Simulation summary

Q: What does DFT-HSE06 give for F4 Ga1 Tl1 [P4/mmm]?
A: The theoretical density is 6.112 g/cc, the cell length c is 6.449 Å and the average distance from the Tl site to its 8 nearest neighbors is 3.044 Å.

Task: estimate the DFT-HSE06 result for Mg2 Te3 Zn1 [Cc].
Answer: theoretical density 4.278 g/cc, nearest-neighbor distance averaged over all atoms 2.711 Å, length of lattice vector a 7.785 Å, unit cell dimension b 13.51 Å, cell length c 7.768 Å and cell angle beta (conventional cell) 109.3 deg

Q: What does DFT-r2SCAN give for Al1 Ru2 Ti3 [Amm2]?
A: The theoretical density is 6.863 g/cc, the nearest-neighbor distance averaged over all atoms is 2.613 Å, the length of lattice vector a is 4.351 Å, the unit cell dimension b is 4.356 Å, the cell length c is 9.517 Å and the average distance d_avg from Al to the 14 nearest atoms is 2.887 Å.

Task: estimate the DFT-r2SCAN result for Al1 In4 P5 [R3m].
Answer: theoretical density 4.317 g/cc, nearest-neighbor distance averaged over all atoms 2.495 Å, length of lattice vector a 4.115 Å, cell length c 50.45 Å and average distance from the P site to its 4 nearest neighbors 2.522 Å

Task: estimate the DFT-r2SCAN result for Ag1 Ga2 Zr1 [P4/mmm].
Answer: theoretical density 8.028 g/cc, nearest-neighbor distance averaged over all atoms 2.886 Å, length of lattice vector a 4.213 Å, cell length c 3.946 Å and average distance from the Ag site to its 12 nearest neighbors 2.917 Å

Task: estimate the DFT-r2SCAN result for Ba1 Pt1 Sn2 [R-3m].
Answer: theoretical density 8.309 g/cc, nearest-neighbor distance averaged over all atoms 2.948 Å, length of lattice vector a 4.540 Å, cell length c 19.14 Å and average distance from the Pt site to its 6 nearest neighbors 2.767 Å

Q: What does DFT-r2SCAN give for Al3 La1 Pd4 [R-3m]?
A: The theoretical density is 7.567 g/cc, the nearest-neighbor distance averaged over all atoms is 2.619 Å, the length of lattice vector a is 4.281 Å, the cell length c is 26.78 Å and the mean distance between the Pd site and its first-shell neighbors is 2.737 Å.

Q: What does DFT-r2SCAN give for Ba4 S8 Si1 Sn1 [Pm]?
A: The theoretical density is 3.930 g/cc, the nearest-neighbor distance averaged over all atoms is 2.512 Å, the length of lattice vector a is 6.906 Å, the unit cell dimension b is 6.912 Å, the cell length c is 8.908 Å and the cell angle beta (conventional cell) is 108.8 deg.

Task: estimate the DFT-r2SCAN result for Cd3 Hg2 Se1 Te4 [I-4m2].
Answer: theoretical density 6.461 g/cc, nearest-neighbor distance averaged over all atoms 2.798 Å, length of lattice vector a 4.606 Å, cell length c 32.17 Å and average distance from the Hg site to its 4 nearest neighbors 2.775 Å

Q: What does DFT-r2SCAN give for Ba1 Pb2 S3 [P-3m1]?
A: The theoretical density is 6.241 g/cc, the nearest-neighbor distance averaged over all atoms is 3.044 Å, the length of lattice vector a is 4.338 Å, the cell length c is 10.58 Å and the average distance from the Pb site to its 6 nearest neighbors is 3.026 Å.

Task: estimate the DFT-PBEsol result for lithium oxide [P4_2/mnm] (relaxed from the Pnnm structure).
Answer: theoretical density 1.760 g/cc, nearest-neighbor distance averaged over all atoms 1.890 Å, length of lattice vector a 4.288 Å, cell length c 3.065 Å and minimum pair distance r_min around Li sites 1.890 Å
Experimentally, Li2O (Fm-3m) has a density of 2.012 g/cm³ (given as specific gravity).

Task: estimate the DFT-r2SCAN result for Hf2 Mo1 [C2/m].
Answer: theoretical density 12.66 g/cc, nearest-neighbor distance averaged over all atoms 2.836 Å, length of lattice vector a 4.776 Å, unit cell dimension b 4.777 Å, cell length c 5.728 Å and cell angle beta (conventional cell) 114.6 deg

Task: estimate the DFT-r2SCAN result for CsCl-type LaAg [Pm-3m].
Answer: theoretical density 7.375 g/cc, nearest-neighbor distance averaged over all atoms 3.305 Å, length of lattice vector a 3.816 Å and average distance from the Ag site to its 8 nearest neighbors 3.305 Å
In experiments on LaAg (Pm-3m), a = 3.78 Å (CsCl type, 298 K).

Q: What does DFT-r2SCAN give for Fe2 Ga1 V1 [Fm-3m] (-0.75% equibiaxial strain in (001))?
A: The theoretical density is 8.578 g/cc, the nearest-neighbor distance averaged over all atoms is 2.445 Å, the shortest Ga nearest-neighbour distance is 2.445 Å, the longest center-to-vertex distance in the Ga coordination polyhedron is 2.445 Å and the strain along the (001) plane normal is 0.571 %.

Task: estimate the DFT-r2SCAN result for Sr3Ag2PdZn3Ga3 [Cm].
Answer: theoretical density 5.838 g/cc, nearest-neighbor distance averaged over all atoms 2.742 Å, length of lattice vector a 7.739 Å, unit cell dimension b 13.39 Å, cell length c 6.017 Å and cell angle beta (conventional cell) 115.4 deg

Q: What does DFT-r2SCAN give for Al2 Cd1 Te4 [P4/nbm]?
A: The theoretical density is 5.165 g/cc, the nearest-neighbor distance averaged over all atoms is 2.731 Å, the length of lattice vector a is 8.027 Å, the cell length c is 6.753 Å and the average distance from the Cd site to its 8 nearest neighbors is 3.384 Å.
In experiments on Al2 Cd1 Te4 (tetragonal), the density is 5.1 g/cm³ (experimental density).

Task: estimate the DFT-PBEsol result for Al1 Co1 Hf4 [I422].
Answer: theoretical density 12.08 g/cc, nearest-neighbor distance averaged over all atoms 2.703 Å, length of lattice vector a 6.566 Å, cell length c 5.101 Å and average distance from the Co site to its 2 nearest neighbors 2.550 Å

Task: estimate the DFT-PBEsol result for Ga3 Ge1 Se2 [Immm].
Answer: theoretical density 6.234 g/cc, nearest-neighbor distance averaged over all atoms 2.662 Å, length of lattice vector a 3.678 Å, unit cell dimension b 5.384 Å, cell length c 11.83 Å and average distance from the Ga site to its 6 nearest neighbors 2.696 Å

Q: What does DFT-PBEsol give for Ag1 Cs1 H4 N2 [Pm]?
A: The theoretical density is 4.212 g/cc, the nearest-neighbor distance averaged over all atoms is 1.430 Å, the length of lattice vector a is 4.972 Å, the unit cell dimension b is 3.667 Å, the cell length c is 6.014 Å and the cell angle beta (conventional cell) is 101.2 deg.

Q: What does DFT-PBEsol give for Li4 S1 Se3 Sn2 Te2 [P1]?
A: The theoretical density is 4.111 g/cc, the nearest-neighbor distance averaged over all atoms is 2.503 Å, the length of lattice vector a is 6.994 Å, the unit cell dimension b is 7.225 Å and the cell length c is 7.250 Å.

Q: What does r²SCAN+D3(BJ) give for Au2 O1 P2 Se3 [Cm]?
A: The theoretical density is 6.758 g/cc, the nearest-neighbor distance averaged over all atoms is 2.050 Å, the length of lattice vector a is 8.904 Å, the unit cell dimension b is 7.032 Å, the cell length c is 6.351 Å and the cell angle beta (conventional cell) is 118.8 deg.

Q: What does DFT-r2SCAN give for Pd9Ag2Au [P-3m1]?
A: The theoretical density is 12.26 g/cc, the nearest-neighbor distance averaged over all atoms is 2.792 Å, the length of lattice vector a is 5.586 Å, the cell length c is 6.868 Å, the average distance d_avg from Ag to the 12 nearest atoms is 2.797 Å and the average distance d_avg from Au to the 12 nearest atoms is 2.796 Å.

Q: What does DFT-r2SCAN give for Mg9InSn2 [P4/mmm]?
A: The theoretical density is 3.584 g/cc, the nearest-neighbor distance averaged over all atoms is 3.140 Å, the length of lattice vector a is 4.442 Å, the cell length c is 13.41 Å and the average distance from the Sn site to its 12 nearest neighbors is 3.151 Å.

Q: What does DFT-r2SCAN give for Bi1 Mg2 N3 [Cmc2_1]?
A: The theoretical density is 5.753 g/cc, the nearest-neighbor distance averaged over all atoms is 2.088 Å, the length of lattice vector a is 10.45 Å, the unit cell dimension b is 5.988 Å, the cell length c is 5.530 Å and the average distance d_avg from Bi to the 4 nearest atoms is 2.128 Å.

Q: What does DFT-r2SCAN give for As2 La3 S1 [P-3m1]?
A: The theoretical density is 5.839 g/cc, the nearest-neighbor distance averaged over all atoms is 3.038 Å, the length of lattice vector a is 4.324 Å, the cell length c is 10.51 Å and the average distance from the La site to its 6 nearest neighbors is 3.050 Å.

Task: estimate the DFT-r2SCAN result for In4 N1 Sb3 [Cm].
Answer: theoretical density 5.955 g/cc, nearest-neighbor distance averaged over all atoms 2.499 Å, length of lattice vector a 14.43 Å, unit cell dimension b 4.330 Å, cell length c 7.615 Å and cell angle beta (conventional cell) 100.6 deg

Q: What does DFT-r2SCAN give for Al1 As5 In4 [Imm2]?
A: The theoretical density is 5.248 g/cc, the nearest-neighbor distance averaged over all atoms is 2.568 Å, the length of lattice vector a is 4.254 Å, the unit cell dimension b is 21.29 Å, the cell length c is 6.016 Å and the average distance from the Al site to its 4 nearest neighbors is 2.486 Å.

Q: What does DFT-r2SCAN give for As1 Bi1 P2 Sc4 [P2/m]?
A: The theoretical density is 5.166 g/cc, the nearest-neighbor distance averaged over all atoms is 2.704 Å, the length of lattice vector a is 6.759 Å, the unit cell dimension b is 3.879 Å, the cell length c is 6.822 Å and the cell angle beta (conventional cell) is 109.1 deg.

Q: What does DFT-r2SCAN give for Cr1 Cu3 Se1 Te3 [R3m]?
A: The theoretical density is 5.838 g/cc, the nearest-neighbor distance averaged over all atoms is 2.449 Å, the length of lattice vector a is 8.218 Å, the cell length c is 10.28 Å, the average distance d_avg from Se to the 4 nearest atoms is 2.391 Å and the average distance d_avg from Te to the 4 nearest atoms is 2.566 Å.

Task: estimate the DFT-r2SCAN result for AlB2-type HfB2 [P6/mmm].
Answer: theoretical density 11.21 g/cc, nearest-neighbor distance averaged over all atoms 2.044 Å, length of lattice vector a 3.136 Å, cell length c 3.481 Å and average distance d_avg from Hf to the 12 nearest atoms 2.511 Å
As measured, HfB2 (P6/mmm) has a density of 11.2 g/cm³ (AlB2 type, X-ray density) and a = 3.141, c = 3.47 Å (ZrB2 type, hexagonal, X-ray diffraction).

Q: What does DFT-r2SCAN give for Al1 B1 W4 [I422]?
A: The theoretical density is 15.60 g/cc, the nearest-neighbor distance averaged over all atoms is 2.465 Å, the average distance d_avg from B to the 10 nearest atoms is 2.480 Å and the average distance d_avg from Al to the 10 nearest atoms is 2.480 Å.

Q: What does DFT-r2SCAN give for Ti6InGa [P-6m2]?
A: The theoretical density is 5.725 g/cc, the nearest-neighbor distance averaged over all atoms is 2.866 Å, the length of lattice vector a is 5.797 Å, the cell length c is 4.701 Å and the average distance from the Ga site to its 12 nearest neighbors is 2.882 Å.